We ran r²SCAN+D4 on HgNO<sub>3</sub> (C2/m) and found that its crystal lattice energy is 181.7 kJ mol⁻¹.